First-principles data

Task: estimate the r²SCAN result for BAl6N6Sb (R3m).
Answer: formation enthalpy -1.14 eV per atom

In experiments on Mn3Si (Fm-3m), the formation enthalpy is -137 kJ/mol (298 K).
Q: What does r²SCAN give for Mn3Si (Fm-3m) (remark: doubtful: the run may have ended in a false, metastable or unconverged electronic or spin state)?
A: The formation enthalpy is -0.13 eV per atom.

Q: What does PBEsol give for Ga2AuAgSe8 (P-1)?
A: The formation enthalpy is -0.17 eV per atom.

Q: What does RPA@r2SCAN give for V2WZrC4 (C2/m)?
A: The formation enthalpy is -0.43 eV per atom.

Task: estimate the r²SCAN result for CsTl4H5 (R-3m).
Answer: formation enthalpy 0.32 eV per atom

Q: What does PET-MAD-S 1.6 (machine-learned potential) give for MoZrCN (R3m)?
A: The formation enthalpy is -0.85 eV per atom.

Task: estimate the r²SCAN result for Ga3SiCP2N (Pm).
Answer: formation enthalpy -0.26 eV per atom

Task: estimate the r2SCAN-L result for PtZrS4 (I4_1md) (remark: doubtful: it includes the strain energy of another functional's geometry).
Answer: formation enthalpy -0.80 eV per atom

Q: What does LDA give for C10H12N2O4 (P-1) (remark: doubtful: it includes the strain energy of another functional's geometry)?
A: The formation enthalpy is -0.50 eV per atom.

Task: estimate the optB86b-vdW result for HgMgTe2 (Amm2) (remark: doubtful: it includes the strain energy of another functional's geometry).
Answer: formation enthalpy -0.46 eV per atom

Q: What does PBEsol give for Zn6Cd3MgS10 (Pm)?
A: The formation enthalpy is -0.79 eV per atom.

Q: What does SevenNet-l3i5 (machine-learned potential) give for Cu4RhNb (F-43m)?
A: The formation enthalpy is -0.09 eV per atom.

Task: estimate the r²SCAN result for InSeS (C2/m) (remark: doubtful: it includes the strain energy of another functional's geometry).
Answer: formation enthalpy -0.59 eV per atom

Q: What does optB88-vdW give for In3AuTi4 (P4/mmm) (remark: doubtful: it includes the strain energy of another functional's geometry)?
A: The formation enthalpy is -0.21 eV per atom.

Q: What does MS-PBEl give for ZnMg3SeS2Te (Fmm2) (remark: doubtful: it includes the strain energy of another functional's geometry)?
A: The formation enthalpy is -1.12 eV per atom.

Task: estimate the PBEsol result for V8N (P42/mnm).
Answer: formation enthalpy -0.38 eV per atom

Task: estimate the r²SCAN result for HgEu (Pm-3m) (CsCl-type input structure).
Answer: formation enthalpy -0.64 eV per atom

Task: estimate the WC result for NbLiTe2 (P6_3/mmc).
Answer: formation enthalpy -0.68 eV per atom

Task: estimate the PBEsol result for Mg2PdO3 (Immm).
Answer: formation enthalpy -1.83 eV per atom

In the lab, SnV3 (Pm-3n) shows a formation enthalpy of -66.9 kJ/mol (cubic, 298 K).
Task: estimate the r²SCAN result for A15 SnV3.
Answer: formation enthalpy -0.11 eV per atom

Q: What does TPSS give for NbNiPt (Pma2) (remark: doubtful: it includes the strain energy of another functional's geometry)?
A: The formation enthalpy is -0.29 eV per atom.

Q: What does PBEsol give for WPbCu6Se8 (F-43m)?
A: The formation enthalpy is -0.24 eV per atom.

Q: What does HSE06 give for Ga2SSeTe (Cm)?
A: The formation enthalpy is -0.59 eV per atom.

Q: What does HSE06 give for Li5Ir6Al (Immm)?
A: The formation enthalpy is -0.03 eV per atom.